Calculated properties

crystal & space group & case & theory & remark & result \\
\hline
Hf$_{4}$Se$_{7}$Te & P3m1 & - & r2SCAN meta-GGA & - & electronic density of states near the Fermi level (within about 0.4 eV) 0.140 states/eV per atom \\
MoMnGaC & P6$_{3}$mc & substitutional boron impurity at the carbon site (B$_\text{C}$), substitution level 1/8 & r2SCAN meta-GGA & - & electronic density of states near the Fermi level (within about 0.4 eV) 0.430 states/eV per atom; spin polarisation near the Fermi level -26.34 %; cell spin magnetic moment 17.61 μ_B; maximum local spin moment 2.638 μ_B \\
Ti$_{5}$Sn$_{3}$ & P6$_{3}$/mcm & substitutional lanthanum impurity at the titanium site (La$_\text{Ti}$) (15-fold site), substitution level 1/20 & HSE03 & - & electronic density of states near the Fermi level (within about 0.4 eV) 0.631 states/eV per atom \\
La$_{4}$NiGa$_{3}$ & Pmm2 & - & r²SCAN+SOC & - & electronic density of states near the Fermi level (within about 0.4 eV) 0.912 states/eV per atom \\
Zr$_{2}$AgS$_{4}$ & I4$_{1}$/amd & substitutional hafnium impurity at the zirconium site (Hf$_\text{Zr}$), substitution level 1/8 & r2SCAN meta-GGA & - & electronic density of states near the Fermi level (within about 0.4 eV) 0.386 states/eV per atom \\
BaHg2 & Imma & neutral Ba vacancy, 24-atom cell & HSE03 & - & electronic density of states near the Fermi level (within about 0.4 eV) 0.709 states/eV per atom \\
MgZrGa$_{2}$ & P4/mmm & substitutional zinc impurity at the gallium site (Zn$_\text{Ga}$), substitution level 1/16 & HSE12s & - & electronic density of states near the Fermi level (within about 0.4 eV) 0.260 states/eV per atom \\
Nb$_{2}$Pt$_{2}$S$_{7}$Br & Cm & pair in the far arrangement & HSE06+D3(BJ) & doubtful: the average over energy may be far from the value at the Fermi level itself, and can even change the other way & electronic density of states near the Fermi level (within about 0.4 eV) 0.256 states/eV per atom \\